1. monoclinic zirconia, pair made of La at the Zr position and Y at the Zr position (La_Zr–Y_Zr): r²SCAN (remark: the host may rearrange around La_Zr–Y_Zr(+1)) trap level E_t − E_v (+/0) -0.21 eV
2. arsenopyrite-type RuSbTe, Ru monovacancy (V_Ru): r2SCAN with HSE06 band edges (remark: further charges may be stable) trap level E_t − E_v (+/0) 0.51 eV, trap depth E_c − E_t (+/0) 0.56 eV, trap level E_t − E_v (0/−) 0.63 eV, trap depth E_c − E_t (0/−) 0.43 eV
3. Sr2ZnP2 in Cmc21, Li on Sr's site, site 4a at 0 0.03 0: HSE trap level E_t − E_v (0/−) 0.02 eV, trap depth E_c − E_t (0/−) 1.52 eV
4. MgCdO2 in R3m, F on O's site, site 3a at 0 0 0.89: r2SCAN with HSE06 band edges trap level E_t − E_v (+/0) 2.12 eV, trap depth E_c − E_t (+/0) 0.06 eV
5. α-lanthanum sulfide, S self-interstitial (S_i): HSE trap level E_t − E_v (2+/0) 0.67 eV, trap depth E_c − E_t (2+/0) 1.06 eV, trap level E_t − E_v (0/2−) 1.69 eV, trap depth E_c − E_t (0/2−) 0.04 eV
6. gallium fluoride in R-3c, #167, O at the F position (O_F): DD-RSH-CAM trap level E_t − E_v (+/0) 5.23 eV, trap depth E_c − E_t (+/0) 6.85 eV, trap level E_t − E_v (0/−) 8.14 eV, trap depth E_c − E_t (0/−) 3.94 eV
7. Bi6HfO8(PO4)2 in C2, #5, O monovacancy (V_O), 2b (0, 0.76, 0.5): r2SCAN with HSE06 band edges (remark: further charges may be stable) trap level E_t − E_v (2+/0) 2.76 eV, trap depth E_c − E_t (2+/0) 1.36 eV
8. anti-K2NiF4-type Ca4Bi2O, O-on-Bi antisite (O_Bi): r2SCAN+rVV10 with HSE06 band edges trap level E_t − E_v (+/0) 1.06 eV, trap depth E_c − E_t (+/0) 0.36 eV, trap level E_t − E_v (0/−) 1.17 eV, trap depth E_c − E_t (0/−) 0.26 eV
9. BaSi2P2 in P4_2mc, #105, Se at the P position (Se_P): HSE trap level E_t − E_v (+/0) 1.30 eV, trap depth E_c − E_t (+/0) 0.04 eV, trap level E_t − E_v (0/−) 1.31 eV, trap depth E_c − E_t (0/−) 0.03 eV
10. CaZn3O4 in Cm, #8, Ca self-interstitial (Ca_i): r2SCAN with HSE06 band edges (remark: further charges may be stable) trap level E_t − E_v (2+/+) 2.85 eV, trap depth E_c − E_t (2+/+) 0.17 eV, trap level E_t − E_v (+/0) 2.98 eV, trap depth E_c − E_t (+/0) 0.04 eV
11. rock-salt aluminum nitride, N-on-Al antisite (N_Al): DD-RSH-CAM trap level E_t − E_v (2+/+) 0.91 eV, trap depth E_c − E_t (2+/+) 5.87 eV, trap level E_t − E_v (+/0) 1.84 eV, trap depth E_c − E_t (+/0) 4.94 eV, trap level E_t − E_v (0/2−) 2.07 eV, trap depth E_c − E_t (0/2−) 4.71 eV
12. disilicon dinitride oxide in Cmc2_1, #36, pair made of a N monovacancy and a Si monovacancy (V_N–V_Si): PBE0 (remark: v_N–v_Si(-2) can rearrange into a lower defect; v_N–v_Si(-3) can rearrange into a lower defect; v_N–v_Si(-3) may not be converged; v_N–v_Si can rearrange into a lower defect) trap level E_t − E_v (2−/3−) 3.96 eV
13. Cd4ZnSe5 in R3m, In on Cd's site, site 3a at 0 0 0.4: HSE trap level E_t − E_v (+/0) 1.55 eV, trap depth E_c − E_t (+/0) 0.02 eV
14. CaAl2Te4 in P4/nbm, #125, Al-on-Te antisite (Al_Te): HSE (remark: further charges may be stable) trap level E_t − E_v (3+/+) 0.34 eV, trap depth E_c − E_t (3+/+) 1.63 eV, trap level E_t − E_v (+/0) 1.35 eV, trap depth E_c − E_t (+/0) 0.63 eV, trap level E_t − E_v (0/−) 1.63 eV, trap depth E_c − E_t (0/−) 0.35 eV
15. rutile GeO2 in P42/mnm, Mn on Ge's site: HSE trap level E_t − E_v (0/−) 2.53 eV, trap depth E_c − E_t (0/−) 1.23 eV
16. β-Si3N4 in P63/m, C on N's site next to a vacancy of N: r²SCAN (remark: C_N–v_N(-4) may not be converged; at or just beyond a band edge in HSE06) trap level E_t − E_v (3−/4−) 5.34 eV
17. Mg2ZnP2 in P3m1, P vacancy, site 1a at 0 0 0.61: r2SCAN with HSE06 band edges (remark: further charges may be stable) trap level E_t − E_v (0/−) 1.32 eV, trap depth E_c − E_t (0/−) 0.33 eV
18. AgCd2InS4 in I-42m, Cd on Ag's site: r2SCAN+rVV10 with HSE06 band edges trap level E_t − E_v (+/0) 1.74 eV, trap depth E_c − E_t (+/0) 0.02 eV
19. BaGe2P2 in P42mc, Si on P's site: HSE trap level E_t − E_v (0/−) 0.56 eV, trap depth E_c − E_t (0/−) 0.69 eV
20. hafnium oxide in Pca2_1, #29, pair made of Ti at the Hf position and Y at the Hf position (Ti_Hf–Y_Hf): PBE0 trap level E_t − E_v (0/−) 1.11 eV, trap level E_t − E_v (−/2−) 4.36 eV, trap level E_t − E_v (2−/3−) 5.82 eV
21. 4H-silicon carbide, Nb at the C position (Nb_C), Wyckoff site 2a, x = 0, y = 0, z = 0.19: r2SCAN with HSE06 band edges trap level E_t − E_v (2+/+) 1.53 eV, trap depth E_c − E_t (2+/+) 1.61 eV, trap level E_t − E_v (+/0) 2.31 eV, trap depth E_c − E_t (+/0) 0.83 eV
22. Na2PtSe2 in Cmc2_1, #36, Mg at the Na position (Mg_Na), Wyckoff site 4a, x = 0, y = 0.06, z = 0: r2SCAN with HSE06 band edges trap level E_t − E_v (+/−) 1.57 eV, trap depth E_c − E_t (+/−) 0.25 eV
23. MgCoBO4 in Pnma, Si on B's site: r2SCAN with HSE06 band edges trap level E_t − E_v (+/0) 3.18 eV, trap depth E_c − E_t (+/0) 1.23 eV
24. strontium trisulfide in P-42_1m, #113, O at the S position (O_S), Wyck. 4e, frac. coords [0.18, 0.68, 0.47]: r2SCAN with HSE06 band edges (remark: further charges may be stable) trap level E_t − E_v (+/0) 0.69 eV, trap depth E_c − E_t (+/0) 1.90 eV
25. ScInTe3 in Cmc2_1, #36, Mg at the In position (Mg_In): HSE trap level E_t − E_v (0/−) 0.03 eV, trap depth E_c − E_t (0/−) 1.13 eV
26. α-potassium bifluoride, Cl at the F position (Cl_F): r2SCAN with HSE06 band edges (remark: further charges may be stable) trap level E_t − E_v (2+/0) 1.86 eV, trap depth E_c − E_t (2+/0) 7.53 eV
27. chalcopyrite copper aluminum disulfide, Mn at the Cu position (Mn_Cu): r2SCAN with HSE06 band edges trap level E_t − E_v (+/0) 2.52 eV, trap depth E_c − E_t (+/0) 0.64 eV
28. Y4Ga2O9 in P21/c, interstitial Ga: r2SCAN with HSE06 band edges (remark: further charges may be stable) trap level E_t − E_v (3+/+) 3.02 eV, trap depth E_c − E_t (3+/+) 2.32 eV
29. calcium hydroxychloride in P6_3mc, #186, O-on-Cl antisite (O_Cl): HSE (remark: further charges may be stable) trap level E_t − E_v (0/−) 2.45 eV, trap depth E_c − E_t (0/−) 4.45 eV
30. α-quartz silica in P3_221, #154, pair made of Ga at the Si position and Sn at the Si position (Ga_Si–Sn_Si): HSE (remark: some electrons of Ga_Si–Sn_Si(-2) may be the host's own) trap level E_t − E_v (−/2−) 7.20 eV, trap depth E_c − E_t (−/2−) 0.58 eV
31. zinc-blende InP in F-43m, O on P's site next to Se on P's site: HSE (remark: the host may rearrange around O_P–Se_P(0)) trap level E_t − E_v (2+/0) 0.89 eV, trap depth E_c − E_t (2+/0) 0.47 eV
32. BaAl4O7 in Pnma, #62, Si at the Al position (Si_Al), on the 8d position, fractional coordinates 0.09, 0.63, 0.29: HSE (remark: further charges may be stable) trap level E_t − E_v (+/−) 5.93 eV, trap depth E_c − E_t (+/−) 0.10 eV